First-principles data

| compound | system | method | remark | polarization switching barrier [meV per formula unit] |
|---|---|---|---|---|
| polar orthorhombic (Pca21) HfO2 with Ga on 12.5% of the cation sites and Ta on 12.5% of the cation sites | stress-free, one quasi-random Hf24Ga4Ta4O64 cell, uniform polarization reversal with oxygen crossing the cation planes, through Pbcm | HSE06 on r²SCAN+rVV10 geometries | not checked against measurements | 180.2 |